First-principles data

Compound, Method, Remark, Result
BaNiF6(11-20) with a Mo2GaC(10-12) overlayer, r2SCAN+rVV10, this method failed a lab check: work of separation, interfacial work of separation 2.48 J m-2
"RbAu(100) with a TiN(100) overlayer, coincidence cell 3", r2SCAN+rVV10, this method failed a lab check: work of separation, interfacial work of separation 0.579 J m-2
P63/mmc Zr(10-11) on C2/c Cu6Sn5(110), r2SCAN+rVV10, -, interfacial work of separation 3.07 J m-2; shortest interfacial contact distance 2.62 Å; contact potential difference -0.372 eV
CsF(100) with a PtAs2(100) overlayer, r2SCAN+rVV10, -, interfacial work of separation 0.232 J m-2; shortest interfacial contact distance 3.30 Å; interface dipole (ID) 0.817 eV
Ag(111)–Hf-terminated SrHfO3(101) (orthorhombic perovskite type) interface, r2SCAN+rVV10, this method failed a lab check: a work of adhesion's change between two substrates, interfacial work of separation 0.940 J m-2; interfacial work of adhesion (bounded above by 2γ of the metal) 0.943 J m-2; Young contact angle θY 104 °
Bi2Te2S(0001) with a GaO2H(100) overlayer, r2SCAN+rVV10, -, interfacial work of separation 0.228 J m-2; shortest interfacial contact distance 3.23 Å; interface dipole (ID) 0.0374 eV
Sc3InN(100) with a Mo3Ge(100) overlayer, r2SCAN+rVV10, -, interfacial work of separation 2.88 J m-2; shortest interfacial contact distance 2.20 Å; contact potential difference 0.708 eV
Fd-3m Bi2Ir2O7(111) on P63/mmc Ru(0001), r2SCAN+rVV10, -, interfacial work of separation 3.14 J m-2; shortest interfacial contact distance 2.05 Å; contact potential difference -1.22 eV
InGaZnO4(11-20) with an YAg(110) overlayer, r2SCAN+rVV10, this method failed a lab check: work of separation, interfacial work of separation 2.88 J m-2
P4/mmm MnPt(110) on I4/mcm Zr2Ni(211), r2SCAN+rVV10, -, interfacial work of separation 4.15 J m-2; shortest interfacial contact distance 2.39 Å; contact potential difference 0.560 eV
TaON(11-1) with a bcc W(100) overlayer, r2SCAN+rVV10, this method failed a lab check: work of separation, interfacial work of separation 3.61 J m-2
I4/mmm SrO2(001) on P63mc ZnO(10-10), r2SCAN+rVV10, -, interfacial work of separation 0.735 J m-2; shortest interfacial contact distance 2.12 Å; interface dipole (ID) -0.904 eV
Sn(110) with a Ni3S2(10-11) overlayer, r2SCAN+rVV10, -, interfacial work of separation 1.37 J m-2; shortest interfacial contact distance 2.53 Å; contact potential difference 0.158 eV
"MoSe2(0001) with a Sb2Te3(0001) overlayer, coincidence cell 2", r2SCAN+rVV10, -, interfacial work of separation 0.275 J m-2; shortest interfacial contact distance 3.63 Å; interface dipole (ID) -0.0360 eV
Fm-3m TaC(100) on Fm-3m YSb(100), r2SCAN+rVV10, -, interfacial work of separation 1.21 J m-2; shortest interfacial contact distance 2.63 Å; contact potential difference -0.507 eV
P4/nmm SnO(001) on I4/mmm Sr2ZnN2(001), r2SCAN+rVV10, -, interfacial work of separation 0.470 J m-2; shortest interfacial contact distance 3.59 Å; interface dipole (ID) 2.06 eV
C2/m Ga2O3(100) on F-43m InP(100), r2SCAN+rVV10, -, interfacial work of separation 0.613 J m-2; shortest interfacial contact distance 2.26 Å; interface dipole (ID) -0.0425 eV
Ru(10-10) with a PdSi(101) overlayer, r2SCAN+rVV10, -, interfacial work of separation 3.93 J m-2; shortest interfacial contact distance 2.34 Å; contact potential difference -0.00377 eV
Pb(111) on HfC(001) (rock salt structure), r2SCAN+rVV10, -, interfacial work of separation 1.04 J m-2; interfacial work of adhesion (bounded above by 2γ of the metal) 0.931 J m-2; Young contact angle θY 0 °; equilibrium interfacial distance d0 2.79 Å
GaSb(110) with a cubic CdS(110) overlayer, r2SCAN+rVV10, -, interfacial work of separation 1.19 J m-2; shortest interfacial contact distance 2.36 Å; interface dipole (ID) 0.197 eV
BeS(110) with a V6C5(10-12) overlayer, r2SCAN+rVV10, this method failed a lab check: work of separation, interfacial work of separation 1.43 J m-2
Bi2Ir2O7(111) with a Zn(0001) overlayer, r2SCAN+rVV10, -, interfacial work of separation 1.71 J m-2; shortest interfacial contact distance 2.01 Å; contact potential difference 0.576 eV
KCuO2(010) with a Ge2Sb2Te5(0001) overlayer, r2SCAN+rVV10, -, interfacial work of separation 0.166 J m-2; shortest interfacial contact distance 3.54 Å; interface dipole (ID) 1.25 eV
Gd3NbO7(010) with a ferroelectric orthorhombic ZrO2(100) overlayer, r2SCAN+rVV10, -, interfacial work of separation 1.67 J m-2; shortest interfacial contact distance 1.95 Å; interface dipole (ID) 0.127 eV